Computed values

Within vdW-DF3-opt1, cubic Pd7Cd (Fm-3m, cubic) is found to have a mean atomic volume of 15 A^3/atom.